Q: What does r²SCAN+rVV10 give for the (10-2) face of C3H5LiO4 (P21/c, monoclinic) (half a plane of H termination above LiO)?
A: The outward relaxation of surface H atoms relative to the slab center is 0.01 angstrom.

Q: What does r2SCAN give for the (11-1) face of M'-type LuTaO4 (O termination above O, O and TaO)?
A: The outward relaxation of surface O atoms relative to the slab center is 0.12 angstrom.

Task: estimate the r2SCAN result for the (100) face of Ca2PO3N (Pnma, orthorhombic) (CaN termination above half a plane of O, P and Ca).
Answer: outward relaxation of surface Ca atoms relative to the slab center 0.03 angstrom and outward relaxation of surface N atoms relative to the slab center -0.26 angstrom

Q: What does r²SCAN+U give for the (112) face of CaFe2(P2O7)2 (P-1, triclinic) (O termination above O and O)?
A: The outward relaxation of surface O atoms relative to the slab center is 0.46 angstrom.

Q: What does r²SCAN+rVV10 give for the (-112) face of Ge8Se7S (P-1, triclinic) (Se3S termination above 4 Se)?
A: The outward relaxation of surface Se atoms relative to the slab center is 0.05 angstrom and the outward relaxation of surface S atoms relative to the slab center is -0.10 angstrom.

Task: estimate the r2SCAN result for the (111) face of Ni2TiIn (Fm-3m, cubic) (half a plane of In termination above Ni).
Answer: outward relaxation of surface In atoms relative to the slab center -0.03 angstrom

Q: What does r2SCAN give for the (100) surface of In3SeS3 (I-43m) (ending in In3SeS2 over S)?
A: The outward relaxation of surface Se atoms relative to the slab center is 0.79 angstrom and the outward relaxation of surface S atoms relative to the slab center is 0.02 angstrom.

Task: estimate the r2SCAN result for the (0001) face of LaMg2 (P63/mmc, hexagonal) (half a plane of Mg termination above La).
Answer: outward relaxation of surface Mg atoms relative to the slab center -0.22 angstrom

Task: estimate the r²SCAN+U result for the (010) face of MnTiO4 (P21/c, monoclinic) (2 O termination above MnTi).
Answer: outward relaxation of surface O atoms relative to the slab center 0.03 angstrom

Q: What does r²SCAN+U give for the (110) face of CrCl2 (Pnnm, orthorhombic) (Cl termination above Cl and 2 Cr)?
A: The outward relaxation of surface Cl atoms relative to the slab center is -0.04 angstrom.

Task: estimate the r2SCAN result for the (010) face of V3Sn (Cmcm, orthorhombic) (VSn termination above 2 V).
Answer: outward relaxation of surface V atoms relative to the slab center -0.02 angstrom and outward relaxation of surface Sn atoms relative to the slab center 0.12 angstrom

Q: What does r2SCAN give for the (001) face of Sr3In2O6 (I4/mmm, tetragonal) (O termination above Sr)?
A: The outward relaxation of surface O atoms relative to the slab center is 0.00 angstrom.

Q: What does r2SCAN give for the (201) face of Tm2Au2In (P4/mbm, tetragonal) (Au termination above Tm)?
A: The outward relaxation of surface Au atoms relative to the slab center is -0.21 angstrom.

Q: What does r²SCAN+rVV10 give for the (011) face of Y2Se2S (Immm, orthorhombic) (Se termination above Y)?
A: The outward relaxation of surface Se atoms relative to the slab center is -0.01 angstrom.

Q: What does r2SCAN give for the (010) face of CsSb2F7 (C2/c, monoclinic) (2 F termination above F)?
A: The outward relaxation of surface F atoms relative to the slab center is -0.08 angstrom.

Q: What does r2SCAN give for the (114) face of BaSr15 (P4/mmm, tetragonal) (BaSr15 termination above BaSr15)?
A: The outward relaxation of surface Ba atoms relative to the slab center is -0.04 angstrom.